Task: estimate the RPBE + harmonic transition-state theory on rescaled rev-vdW-DF2 geometries and vibrations result for inward diffusion of C at the Si/Ti-terminated C54-TiSi2(131) surface (a < b < c setting, C coverage 1.4 nm⁻², inward, lowest-energy surface site → lowest-energy site ≤ 2.15 Å deep) (remark: not checked against measurements; the highest saddle may be that of a move along the surface; rough, as the saddle is mainly a motion of other atoms; the saddle leads to a state with a displaced host atom).
Answer: decadic logarithm of the 200 °C rate coefficient in s⁻¹ 6.2, decadic logarithm of the 300 °C rate coefficient in s⁻¹ 7.4 and decadic logarithm of the 400 °C rate coefficient in s⁻¹ 8.2